{"compound": "ZnCdCu2F8", "space_group": "Cccm", "method": "r2SCAN", "net moment [μB/atom]": 0.17}
{"compound": "MnFe2", "space_group": "P-3m1", "system": "under biaxial strain of -4.5% in the (0001) plane, other dimensions fixed", "method": "MEAM (force field)", "lowest optical phonon at the zone centre (negative if imaginary) [cm⁻¹]": 91.04}
{"compound": "ordered Hg0.5Zn0.5Se", "space_group": "R3m", "method": "PET-OMAD-S (machine-learned potential)", "remark": "without LO-TO splitting", "top optical phonon [cm-1]": 208}
{"compound": "MnRu2CoGe2", "space_group": "P3m1", "method": "SevenNet-l3i5 (machine-learned potential)", "remark": "without LO-TO splitting", "top optical phonon [cm-1]": 247}
{"compound": "Pd6GeSi2", "space_group": "P-62m", "method": "r²SCAN+rVV10", "density of states within about 0.2 eV of the Fermi level [states/eV per atom]": 0.202}
{"compound": "MgCd2S2Se", "space_group": "P3m1", "method": "RPBE", "volume [Å³/atom]": 27.3}
{"compound": "Sb2SeTe2", "system": "ultrathin sheet", "method": "LDA", "lowest optical phonon at the zone centre (negative if imaginary) [cm⁻¹]": 51.75}
{"compound": "ZnTeO4", "system": "ultrathin sheet", "method": "HSE06@PBE", "ionization energy [eV]": 9.58}
{"compound": "ZrTaSi2", "space_group": "Pmmn", "method": "PBE", "density of states within about 0.2 eV of the Fermi level [states/eV per atom]": 0.420}
{"compound": "CuZn2InSe4", "space_group": "I-42m", "system": "at 1.5 GPa", "method": "HSE06", "calculated band gap [eV]": 1.38}
{"compound": "Cd2AsI", "space_group": "P-6m2", "method": "r2SCAN", "density of states within about 0.2 eV of the Fermi level [states/eV per atom]": 0.182, "mean Fermi velocity [10⁵ m/s]": 4.658}
{"compound": "Mg2Pt", "space_group": "P6222", "system": "(10-10) biaxial strain, ε = +1%", "method": "r2SCAN", "volume [Å³/atom]": 18.9}